Calculated properties

Q: What does harmonic transition-state theory on rev-vdW-DF2 give for the reaction Ru(Me-amd)2(CO)2* → Ru(Me-amd)2(CO)* + CO* on Ru(0001) precovered with 23.9 B per nm² (1.59 nm² cell, Me-amd: N,N'-dimethylacetamidinate) (remark: this method missed its lab check on clean surfaces' barriers; the barrier may be too high, as the path starts above the reactants' lowest state; the surface itself rearranges; the search may have missed a lower arrangement of the layer; may be too fast, as any rise to the separated fragments isn't counted)?
A: The log10 of the reaction probability per collision from the gas (300 °C) is -10.7.